DFT results

HSE06 ΔSCF on r2SCAN+rVV10 geometries predicts that an N atom (in C4H14N3Ti; bonded to 2 H and Ti; donating an H bond to N) of the adsorbed product of the step N-Ti(NMe2)3* + NH3 → N-Ti(NH2)(NMe2)2* + HNMe2 (earlier: Ti(NMe2)4 binds at N-H and loses NMe2 as HNMe2) on β-Si3N4(0001) surface with 6.0 NH2 and 6.0 NH groups per nm² (at a coverage of 0.67/nm²) (remark: its lab check passed, but had no case like this; the product may have lower forms) has a core-level N 1s binding energy (from the vacuum level of the adsorbate-free surface, calibrated to one measured line) of 401.65 eV and a core-level N 1s binding-energy shift (relative to the substrate's own line) of 1.21 eV.